{"compound": "BaBS3 (111) surface", "space_group": "P1, No. 1", "method": "r2SCAN+rVV10", "remark": "may be polar", "surface energy σ [J/m^2]": 0.50}
{"compound": "Sn4Rh4Sr3 (321) surface", "space_group": "I-43m, No. 217", "method": "DFT (r2SCAN)", "surface energy σ [J/m^2]": 1.09}
{"compound": "AgMg2Sc (110) surface", "space_group": "Fm-3m, No. 225", "method": "DFT (r2SCAN)", "surface energy σ [J/m^2]": 1.03}
{"compound": "GaZnLuO4 (11-20) surface", "space_group": "R3m, No. 160", "method": "DFT (r2SCAN)", "surface energy σ [J/m^2]": 1.17}